Simulation summary

Sr4NiPtCu2P4 (Imm2), +1% biaxial strain in the (001) plane / DFT (r2SCAN) / longest P bond length in the first coordination shell: 2.433 Å / strain perpendicular to the (001) plane: -0.553 %